Calculated properties

With r2SCAN+D3(BJ), we obtain for triclinic Bi2Sb4Se9 (P-1) a lattice constant a of 7.044 Å, a lattice constant b of 7.045 Å, a lattice constant c of 9.978 Å, a density of 6.436 g/cm³ and a mean distance to the nearest neighbour of 2.824 Å. With r²SCAN, we obtain for monoclinic nickel digermanide (NiGe2) (C2/m) a mean distance from the Ni site to its 11 nearest neighbours of 2.728 Å. With BEEF-vdW, we obtain for hexagonal FeNi7 (P-6m2) a density of states within about 0.2 eV of the Fermi level of 1.419 states/eV per atom, a spin polarisation near the Fermi level of -77.24 % and a largest spin moment on one atom of 2.795 μB. Calculations on tetragonal Ba2Au3Sn4As (P-4m2) with GGA-PBEsol yield a density of states within about 0.2 eV of the Fermi level of 0.402 states/eV per atom. With MS1, we obtain for hexagonal AgCu6Ge (P-6m2) an energy of formation of 0.01 eV/atom. Calculations on PbGe3Si14C2 (Pm) (+2% biaxial strain in the (100) plane, other dimensions held) with HSE yield a calculated band gap of 0.16 eV. Calculations on MnGeO2 (Cmc21) with HSE yield a calculated band gap of 2.50 eV. With PET-OMat-S (machine-learned potential), we obtain for tetragonal Cr3VAl4 (P4/mmm) a volume of 14.1 Å³/atom. Calculations on hexagonal Zr4AlCdC2 (P-6m2) with PET-MAD-S 1.6 (machine-learned potential) yield a volume of 17.9 Å³/atom. With MACE-MPA-0 (machine-learned potential), we obtain for Ca2ScAg4Ge3 (P-4m2) a shear modulus (Hill average) of 21.51 GPa, a Young's modulus (Hill average) of 57.29 GPa, an elastic constant C11 of 76.23 GPa, an elastic constant C12 of 43.88 GPa, an elastic constant C13 of 46.18 GPa and an elastic constant C33 of 87.79 GPa. With HSE06+D3, we obtain for C10H22 (P-1) (at 1.5 GPa) a longest distance from H to its first shell of neighbours of 1.095 Å and a change in volume of -9.895 %. With HSE, we obtain for monoclinic BaSrLaTaO6 (Cm) ([001] axis strained uniaxially by -3%) a calculated band gap of 5.17 eV.